Calculated properties

formula, space group, case, theory, remark, result
zinc-blende CdTe, F-43m, Se on Te's site, r2SCAN+rVV10, -, "net atomic charge of Se from Bader analysis, defect charge state 0 -0.82 e"
MgAl2O4 spinel, Fd-3m, Se-on-O substitution (Se(O)), r²SCAN, this charge state isn't settled, "net atomic charge of Se from Bader analysis, defect charge state +3 0.16 e; net atomic charge of Se from Bader analysis, defect charge state +2 -0.42 e"